Computed values

According to RPBE on rescaled r2SCAN geometries, an unsupported 3.89-nm-thick nanosheet with (010) faces, made of Hf1 Si2 (space group Cmcm) ([001] transport at 300 K, 26 atomic layers, two Si-terminated surfaces with an as-cut outer Si–Hf interlayer distance of 2.10 Å) (remark: not checked against measurements) has a width-normalized ballistic conductance of 20.5 G₀/nm, a ballistic conductance per unit area of 0.404 ×10¹⁵ S/m², a ballistic conductance per unit area relative to bulk of 0.942 and a conductivity relative to bulk at the same constant relaxation time of 0.854.
According to RPBE on rescaled r2SCAN geometries, an unsupported 0.46-nm-thick nanosheet with (010) faces, made of Rh1 Si1 (space group Pnma) (3 atomic layers thick, [100] transport direction, T = 300 K) (remark: not checked against measurements; functionals differ widely on its moments) has a width-normalized ballistic conductance of 2.90 G₀/nm, a ballistic conductance per unit area of 0.480 ×10¹⁵ S/m², a ballistic conductance per unit area relative to bulk of 4.15, a conductivity relative to bulk at the same constant relaxation time of 6.25 and a majority-spin fraction of the ballistic conductance of 47 %.
According to RPBE on rescaled r2SCAN geometries, an unsupported 0.68-nm-thick nanosheet with (111) faces, made of Al1 Sc1 (space group Pm-3m) (7 atomic layers, Al-terminated on both sides, T = 300 K, transport along [1-21]) (remark: not checked against measurements) has a width-normalized ballistic conductance of 3.21 G₀/nm, a ballistic conductance per unit area of 0.360 ×10¹⁵ S/m², a ballistic conductance per unit area relative to bulk of 0.940 and a conductivity relative to bulk at the same constant relaxation time of 0.623.
At the PBEsol on rescaled r2SCAN geometries level, an unsupported 3.09-nm-thick nanosheet with (100) faces, made of Os1 Si1 (space group Pm-3m) (21 atomic layers, Si-terminated on both sides, T = 300 K, transport along [010]) (remark: not checked against measurements; functionals differ widely on its moments) shows a width-normalized ballistic conductance at ΔEF = -0.2 eV of 22.3 G₀/nm, a width-normalized ballistic conductance at ΔEF = -0.1 eV of 22.3 G₀/nm, a width-normalized ballistic conductance at ΔEF = +0.1 eV of 19.3 G₀/nm and a width-normalized ballistic conductance at ΔEF = +0.2 eV of 18.5 G₀/nm.
At the PBEsol on rescaled r2SCAN geometries level, an unsupported 0.52-nm-thick nanosheet with (010) faces, made of Pd1 Si1 (space group Pnma) (3 atomic layers thick, [001] transport direction, T = 300 K) (remark: not checked against measurements) shows a width-normalized ballistic conductance of 3.56 G₀/nm, a ballistic conductance per unit area of 0.536 ×10¹⁵ S/m², a ballistic conductance per unit area relative to bulk of 1.16 and a conductivity relative to bulk at the same constant relaxation time of 0.786.
According to PBEsol on rescaled r2SCAN geometries, a free-standing 0.62 nm thick (110) film of CoSi (space group P213) (12 atomic layers, both faces Si-terminated and cut 0.58 Å above the next Co/Si layer, with 3.7 H atoms/nm² adsorbed in an ordered layer on the top face, 300 K, current along [001]) (remark: not checked against measurements; functionals differ widely on its moments) has a width-normalized ballistic conductance of 2.97 G₀/nm, a ballistic conductance per unit area of 0.371 ×10¹⁵ S/m², a ballistic conductance per unit area relative to bulk of 4.91, a conductivity relative to bulk at the same constant relaxation time of 4.65, a majority-spin fraction of the ballistic conductance of 51 % and a G_bal/G_bal,clean along the same crystal direction of 0.772.
At the PBEsol on rescaled r2SCAN geometries level, an unsupported 0.83-nm-thick nanosheet with (10-10) faces, made of Al3 Ir1 (space group P63/mmc) (7 atomic layers, Al-terminated on both sides, T = 300 K, transport along [1-210]) (remark: not checked against measurements) shows a width-normalized ballistic conductance at ΔEF = -0.2 eV of 4.72 G₀/nm, a width-normalized ballistic conductance at ΔEF = -0.1 eV of 4.27 G₀/nm, a width-normalized ballistic conductance at ΔEF = +0.1 eV of 3.14 G₀/nm and a width-normalized ballistic conductance at ΔEF = +0.2 eV of 3.86 G₀/nm.
At the PBEsol + non-self-consistent spin-orbit coupling on rescaled r2SCAN geometries level, a free-standing 2.34 nm thick (110) film of AuAl2 (space group Fm-3m) (11 atomic layers, 300 K, current along [001]) (remark: not checked against measurements) shows a width-normalized ballistic conductance of 13.3 G₀/nm, a ballistic conductance per unit area of 0.441 ×10¹⁵ S/m², a ballistic conductance per unit area relative to bulk of 0.667 and a conductivity relative to bulk at the same constant relaxation time of 0.384.
According to PBEsol on rescaled r2SCAN geometries, a free-standing 3 nm thick (010) film of NiSi (space group Pnma) (18 atomic layers, with 3.5 H atoms/nm² adsorbed in an ordered layer on the top face, 300 K, current along [100]) (remark: not checked against measurements) has a width-normalized ballistic conductance of 20.1 G₀/nm, a ballistic conductance per unit area of 0.520 ×10¹⁵ S/m², a ballistic conductance per unit area relative to bulk of 0.795, a conductivity relative to bulk at the same constant relaxation time of 0.631 and a G_bal/G_bal,clean along the same crystal direction of 0.900.
At the RPBE on rescaled r2SCAN geometries level, an unsupported 1.35-nm-thick nanosheet with (100) faces, made of Hf1 N1 (space group Fm-3m) (6 atomic layers thick, [001] transport direction, T = 300 K) (remark: not checked against measurements) shows a width-normalized ballistic conductance of 14.4 G₀/nm, a ballistic conductance per unit area of 0.816 ×10¹⁵ S/m², a ballistic conductance per unit area relative to bulk of 0.783 and a conductivity relative to bulk at the same constant relaxation time of 0.727.
At the PBEsol on rescaled r2SCAN geometries level, a free-standing 0.61 nm thick (111) film of CoSi2 (space group Fm-3m) (6 atomic layers, both faces Si-terminated and cut 0.77 Å above the next Co layer, with 8.2 F atoms/nm² adsorbed in an ordered layer on the top face, 300 K, current along [10-1]) (remark: not checked against measurements) shows a width-normalized ballistic conductance at ΔEF = +0.1 eV of 4.09 G₀/nm.
At the r2SCAN level, an unsupported 1.29-nm-thick nanosheet with (001) faces, made of Pt2 Si1 (space group I4/mmm) (9 atomic layers, Si-terminated on both sides, T = 300 K, transport along [010]) (remark: not checked against measurements) shows a width-normalized ballistic conductance of 6.56 G₀/nm, a ballistic conductance per unit area of 0.393 ×10¹⁵ S/m², a ballistic conductance per unit area relative to bulk of 0.791 and a conductivity relative to bulk at the same constant relaxation time of 0.521.
According to r2SCAN, an unsupported 1.84-nm-thick nanosheet with (10-10) faces, made of Al3 Cu2 (space group P-3m1) (16 atomic layers, Al-terminated on both sides, T = 300 K, transport along [1-210]) (remark: not checked against measurements) has a width-normalized ballistic conductance of 14.4 G₀/nm, a ballistic conductance per unit area of 0.605 ×10¹⁵ S/m², a ballistic conductance per unit area relative to bulk of 1.11 and a conductivity relative to bulk at the same constant relaxation time of 0.827.
At the RPBE on rescaled r2SCAN geometries level, an unsupported 2.88-nm-thick nanosheet with (001) faces, made of Al3 Hf1 (space group I4/mmm) (Al3Ti-type (D022), 13 atomic planes, Al-terminated top and bottom, 300 K, transport direction [010]) (remark: not checked against measurements) shows a width-normalized ballistic conductance of 16.3 G₀/nm, a ballistic conductance per unit area of 0.434 ×10¹⁵ S/m², a ballistic conductance per unit area relative to bulk of 0.851 and a conductivity relative to bulk at the same constant relaxation time of 0.687.
At the RPBE on rescaled r2SCAN geometries level, a free-standing 0.22 nm thick (110) film of Os2Al3 (space group I4/mmm) (1 atomic layer, 300 K, current along [1-1-1]) (remark: not checked against measurements) shows a width-normalized ballistic conductance of 2.29 G₀/nm, a ballistic conductance per unit area of 0.799 ×10¹⁵ S/m², a ballistic conductance per unit area relative to bulk of 2.67, a conductivity relative to bulk at the same constant relaxation time of 3.44 and a majority-spin fraction of the ballistic conductance of 54 %.
According to PBEsol + non-self-consistent spin-orbit coupling on rescaled r2SCAN geometries, a free-standing 3.99 nm thick (110) film of Nb (space group Im-3m) (17 atomic layers, 300 K, current along [001]) (remark: not checked against measurements; a lower magnetic state may have been missed) has a width-normalized ballistic conductance of 89.6 G₀/nm, a ballistic conductance per unit area of 1.76 ×10¹⁵ S/m², a ballistic conductance per unit area relative to bulk of 0.891 and a conductivity relative to bulk at the same constant relaxation time of 0.815.
At the PBEsol on rescaled r2SCAN geometries level, an unsupported 0.64-nm-thick nanosheet with (010) faces, made of Al1 Cu3 (space group Pmmn) (with a the shorter of a and b, 5 atomic layers, both terminations Al/Cu, 300 K, current flowing along [100]) (remark: not checked against measurements) shows a width-normalized ballistic conductance at ΔEF = -0.2 eV of 9.23 G₀/nm, a width-normalized ballistic conductance at ΔEF = -0.1 eV of 9.63 G₀/nm, a width-normalized ballistic conductance at ΔEF = +0.1 eV of 8.70 G₀/nm and a width-normalized ballistic conductance at ΔEF = +0.2 eV of 8.28 G₀/nm.
At the r2SCAN level, an unsupported 1.24-nm-thick nanosheet with (111) faces, made of Si2 Ti1 (space group Fddd) (a < b < c setting, 20 atomic layers, Si-terminated on both faces with the cut 0.28 Å above the next Si layer, ordered N adlayer of 4.4 atoms/nm² on the top face, 300 K, current along [10-1]) (remark: not checked against measurements) shows a width-normalized ballistic conductance at ΔEF = -0.2 eV of 6.19 G₀/nm, a width-normalized ballistic conductance at ΔEF = -0.1 eV of 6.35 G₀/nm, a width-normalized ballistic conductance at ΔEF = +0.1 eV of 5.07 G₀/nm and a width-normalized ballistic conductance at ΔEF = +0.2 eV of 4.83 G₀/nm.
At the PBEsol + non-self-consistent spin-orbit coupling on rescaled r2SCAN geometries level, an unsupported 1.78-nm-thick nanosheet with (0001) faces, made of Re (space group P63/mmc) (8 atomic layers thick, [1-100] transport direction, T = 300 K) (remark: not checked against measurements) shows a width-normalized ballistic conductance of 23.1 G₀/nm, a ballistic conductance per unit area of 1.01 ×10¹⁵ S/m², a ballistic conductance per unit area relative to bulk of 1.03 and a conductivity relative to bulk at the same constant relaxation time of 1.08.
According to RPBE on rescaled r2SCAN geometries, an unsupported 1.22-nm-thick nanosheet with (100) faces, made of Al1 Pt1 (space group P213) (10-atomic-layer slab, both sides Al/Pt-terminated and cleaved 0.92 Å above the next Al/Pt plane, top side covered by an ordered F overlayer (4.2 atoms nm⁻²), at 300 K, current parallel to the more conductive in-plane <100> axis) (remark: not checked against measurements) has a width-normalized ballistic conductance of 4.30 G₀/nm, a ballistic conductance per unit area of 0.270 ×10¹⁵ S/m², a ballistic conductance per unit area relative to bulk of 1.16, a conductivity relative to bulk at the same constant relaxation time of 1.10 and a G_bal/G_bal,clean along the same crystal direction of 0.843.
According to RPBE on rescaled PBEsol geometries, an unsupported 1.4-nm-thick nanosheet with (111) faces, made of Ni (space group Fm-3m) (7 atomic layers thick, [1-21] transport direction, T = 300 K) (remark: not checked against measurements) has a width-normalized ballistic conductance of 26.7 G₀/nm, a ballistic conductance per unit area of 1.44 ×10¹⁵ S/m², a ballistic conductance per unit area relative to bulk of 0.832, a conductivity relative to bulk at the same constant relaxation time of 0.862 and a majority-spin fraction of the ballistic conductance of 33 %.
According to RPBE on rescaled r2SCAN geometries, an unsupported 1.91-nm-thick nanosheet with (110) faces, made of Al1 Os1 (space group Pm-3m) (9 atomic layers thick, [1-10] transport direction, T = 300 K) (remark: not checked against measurements) has a width-normalized ballistic conductance at ΔEF = -0.2 eV of 24.6 G₀/nm, a width-normalized ballistic conductance at ΔEF = -0.1 eV of 23.8 G₀/nm, a width-normalized ballistic conductance at ΔEF = +0.1 eV of 21.5 G₀/nm and a width-normalized ballistic conductance at ΔEF = +0.2 eV of 20.2 G₀/nm.
According to PBEsol on rescaled r2SCAN geometries, a free-standing 2.99 nm thick (0001) film of Ru (space group P63/mmc) (14 atomic layers, with 7.9 F atoms/nm² adsorbed in an ordered layer on the top face, 300 K, current along [1-100]) (remark: not checked against measurements) has a width-normalized ballistic conductance at ΔEF = -0.2 eV of 51.3 G₀/nm, a width-normalized ballistic conductance at ΔEF = -0.1 eV of 51.8 G₀/nm, a width-normalized ballistic conductance at ΔEF = +0.1 eV of 53.6 G₀/nm and a width-normalized ballistic conductance at ΔEF = +0.2 eV of 53.6 G₀/nm.
At the PBEsol + non-self-consistent spin-orbit coupling on rescaled r2SCAN geometries level, an unsupported 4.94-nm-thick nanosheet with (110) faces, made of W (space group Im-3m) (22 atomic layers thick, [1-1-1] transport direction, T = 300 K) (remark: not checked against measurements) shows a width-normalized ballistic conductance of 56.9 G₀/nm, a ballistic conductance per unit area of 0.897 ×10¹⁵ S/m², a ballistic conductance per unit area relative to bulk of 1.03 and a conductivity relative to bulk at the same constant relaxation time of 0.926.